Ti4CN3 (Pmmm) was studied in r2SCAN, where its average volume per atom equals 9.6 Å³/atom. Within PBEsol, NaBaSF (P4/nmm) is found to have an average volume per atom of 21.9 Å³/atom. C1 N1 Nb2 (P6$_3$/mmc, no. 194) was studied in BEEF-vdW, where its average volume per atom equals 11.3 Å³/atom. Within PBEsol, Ag2 Cd1 Ge1 S2 Te2 (C2, no. 5) is found to have an average volume per atom of 26.2 Å³/atom.